With r²SCAN+rVV10, we obtain for H2 adsorbed on a full inhibitor layer of methanethiol (bound by MeSH → CH3S* + ½ H2; 6.2 per nm²) on bare TiN(100) slab (supercell area of 1.78 nm²) a change in the cell's dipole moment on adsorption (positive if its positive end points outward) of 0.02 e Å, a change in work function on adsorption of -0.03 eV, a zero-point correction to the adsorption energy of 0.15 eV and a harmonic entropy of adsorption (250 °C, 1 bar) of -117 J/(mol K). Calculations on tetrakis(ethylmethylamido)hafnium adsorbed on bare NiSi(010), in the setting Pnma, whose b is the shortest axis (2.26 nm² cell) with r²SCAN+rVV10 (remark: the slab has a lower form) yield a change in the cell's dipole moment on adsorption (positive if its positive end points outward) of 1.70 e Å, a change in work function on adsorption of -1.36 eV, a zero-point correction to the adsorption energy of 0.21 eV and a harmonic entropy of adsorption (250 °C, 1 bar) of -330 J/(mol K). With r²SCAN+rVV10, we obtain for bis(ethylcyclopentadienyl)manganese adsorbed on amorphous SiO<sub>2</sub> film surface with an areal OH density of 4.1/nm² (supercell area of 1.45 nm²) (remark: includes a change of spin, on which the methods differ by about 1 eV; one patch of a glass that a learned potential made; the slab has a lower form) a change in the cell's dipole moment on adsorption (positive if its positive end points outward) of -0.03 e Å, a zero-point correction to the adsorption energy of 0.12 eV and a harmonic entropy of adsorption (250 °C, 1 bar) of -263 J/(mol K). Calculations on diethylzinc adsorbed on amorphous HfO2 with 6.7 OH per nm² (1.19 nm² cell) with r²SCAN+rVV10 (remark: one patch of a glass that a learned potential made) yield a change in the cell's dipole moment on adsorption (positive if its positive end points outward) of -0.24 e Å, a zero-point correction to the adsorption energy of 0.01 eV and a harmonic entropy of adsorption (250 °C, 1 bar) of -174 J/(mol K). Calculations on MoF6 adsorbed on germanium (100) surface, 2×1 dimer reconstruction, with one hydrogen atom on each dimer atom (supercell area of 1.28 nm²) with r²SCAN+rVV10 (remark: an electron probably moves on adsorption) yield a change in the cell's dipole moment on adsorption (positive if its positive end points outward) of -0.76 e Å, a zero-point correction to the adsorption energy of -0.03 eV and a harmonic entropy of adsorption (250 °C, 1 bar) of -128 J/(mol K). Calculations on H2 adsorbed on amorphous WO3 with 4.1 OH per nm² (a model of tungsten's native oxide), carrying the product of O-H* + Ru(cymene)(chd) → O-Ru(chd)(cymene·H)* (supercell area of 1.46 nm²) with r²SCAN+rVV10 (remark: one patch of a glass that a learned potential made) yield a change in the cell's dipole moment on adsorption (positive if its positive end points outward) of -0.02 e Å, a zero-point correction to the adsorption energy of 0.04 eV and a harmonic entropy of adsorption (250 °C, 1 bar) of -58 J/(mol K). Calculations on tris(acetylacetonato)ruthenium adsorbed on bare (0001) face of cobalt (supercell area of 1.47 nm²) with r²SCAN+rVV10 (remark: crowded by its periodic images; the adsorbed molecule has a nearly broken bond) yield a change in the cell's dipole moment on adsorption (positive if its positive end points outward) of 1.36 e Å, a change in work function on adsorption of -1.67 eV, a zero-point correction to the adsorption energy of -0.12 eV and a harmonic entropy of adsorption (250 °C, 1 bar) of -271 J/(mol K). Calculations on H2 adsorbed on disordered RuO2 layer on Ru(0001), with 3.8 OH per nm² (a model of ruthenium's native oxide), carrying the product of O-H* + MoOCl4 → O-MoOCl3* + HCl (1.57 nm² cell) with r²SCAN+rVV10 (remark: one patch of a glass that a learned potential made) yield a change in the cell's dipole moment on adsorption (positive if its positive end points outward) of 0.05 e Å, a change in work function on adsorption of -0.05 eV, a zero-point correction to the adsorption energy of 0.08 eV and a harmonic entropy of adsorption (250 °C, 1 bar) of -91 J/(mol K). With r²SCAN+rVV10, we obtain for H2 adsorbed on Si(100)-(2×1), with one H on each dimer atom, carrying the product of Mo(cht)(CO)3 → Mo(cht)(CO)2* + CO (supercell area of 1.18 nm²) a change in the cell's dipole moment on adsorption (positive if its positive end points outward) of -0.02 e Å, a zero-point correction to the adsorption energy of 0.04 eV and a harmonic entropy of adsorption (250 °C, 1 bar) of -61 J/(mol K). With r²SCAN+rVV10, we obtain for H2 adsorbed on a full inhibitor layer of butyl(dimethylamino)dimethylsilane (bound by SiMe2(nBu)(NMe2) → SiC8H20N* + ½ H2; 1.3 per nm²) on bare (111) face of copper (supercell area of 1.48 nm²) a change in the cell's dipole moment on adsorption (positive if its positive end points outward) of 0.00 e Å, a change in work function on adsorption of 0.00 eV, a zero-point correction to the adsorption energy of 0.05 eV and a harmonic entropy of adsorption (250 °C, 1 bar) of -70 J/(mol K). With r²SCAN+rVV10, we obtain for (1-ethyl-1,4-cyclohexadiene)(ethylbenzene)ruthenium adsorbed on native oxide of molybdenum, modeled as amorphous MoO<sub>3</sub> with 4.1 OH per nm² (supercell area of 1.46 nm²) (remark: one patch of a glass that a learned potential made) a change in the cell's dipole moment on adsorption (positive if its positive end points outward) of 1.92 e Å, a zero-point correction to the adsorption energy of 0.14 eV and a harmonic entropy of adsorption (250 °C, 1 bar) of -210 J/(mol K). Calculations on H2 adsorbed on a full inhibitor layer of butyl(dimethylamino)dimethylsilane (bound by SiMe2(nBu)(NMe2) + H* → SiC6H15* + C2H7N; 2.7 per nm²) on amorphous Al2O3 with 7.2 OH per nm² (1.11 nm² cell) with r²SCAN+rVV10 (remark: one patch of a glass that a learned potential made; the slab has a lower form) yield a change in the cell's dipole moment on adsorption (positive if its positive end points outward) of 0.03 e Å, a zero-point correction to the adsorption energy of 0.10 eV and a harmonic entropy of adsorption (250 °C, 1 bar) of -99 J/(mol K). With r²SCAN+rVV10, we obtain for bis(acetylacetonato)dioxomolybdenum adsorbed on bare (0001) face of ruthenium (supercell area of 1.57 nm²) (remark: a bond of the adsorbed molecule is much longer than in the gas) a change in the cell's dipole moment on adsorption (positive if its positive end points outward) of 1.15 e Å, a change in work function on adsorption of -1.34 eV, a zero-point correction to the adsorption energy of -0.04 eV and a harmonic entropy of adsorption (250 °C, 1 bar) of -272 J/(mol K). Calculations on tetrakis(ethylmethylamido)hafnium adsorbed on Mo(110), with half a layer of O in threefold hollows (2×1) (1.12 nm² cell) with r²SCAN+rVV10 (remark: crowded by its periodic images) yield a change in the cell's dipole moment on adsorption (positive if its positive end points outward) of 0.94 e Å, a change in work function on adsorption of -1.52 eV, a zero-point correction to the adsorption energy of 0.15 eV and a harmonic entropy of adsorption (250 °C, 1 bar) of -311 J/(mol K). With r²SCAN+rVV10, we obtain for H2 adsorbed on amorphous TiO2 with 4.1 OH per nm², carrying the product of O-H* + Ru(chd)(CO)3 → O-Ru(CO)3(chd·H)* (supercell area of 1.46 nm²) (remark: one patch of a glass that a learned potential made) a change in the cell's dipole moment on adsorption (positive if its positive end points outward) of 0.03 e Å, a zero-point correction to the adsorption energy of 0.09 eV and a harmonic entropy of adsorption (250 °C, 1 bar) of -93 J/(mol K). With r²SCAN+rVV10, we obtain for MoO2Cl2 adsorbed on bare W-terminated (0001) surface of WC (supercell area of 0.88 nm²) (remark: a bond of the adsorbed molecule is much longer than in the gas; a lower, reacted state exists; a structure isn't fully relaxed) a change in the cell's dipole moment on adsorption (positive if its positive end points outward) of 0.11 e Å, a change in work function on adsorption of -0.24 eV, a zero-point correction to the adsorption energy of 0.02 eV and a harmonic entropy of adsorption (250 °C, 1 bar) of -196 J/(mol K).